Computed values

Crystal; Space group; Method; Remark; E_f [eV per atom]; lab value
indium aluminum nitride InAl5N6; Cm; rev-vdW-DF2; doubtful: it includes the strain energy of another functional's geometry; -1.3; -
hafnium zirconium niobium oxide HfZr2NbO8; P-4m2; r2SCAN meta-GGA; doubtful: it includes the strain energy of another functional's geometry; -3.5; -
19H-SiC; -; r2SCAN meta-GGA; -; -0.4; SiC (phase not stated): formation enthalpy = -0.325 eV/atom (298 K)
strontium mercury arsenide SrHg2As2; P-3m1; DFT (PBEsol); -; -0.4; -
W2Sn2S7Se; Pm; DFT-LDA; doubtful: it includes the strain energy of another functional's geometry; -0.4; -
niobium tungsten molybdenum sulfide NbWMo2S8; P-6m2; rVV10; -; -1.0; -
copper niobium oxide CuNbO3; Cmcm; DFT (PBE); doubtful: it includes the strain energy of another functional's geometry; -1.8; -
copper palladium hydride Cu2PdH2; I4/mmm; DFT (PBEsol); -; 0.0; -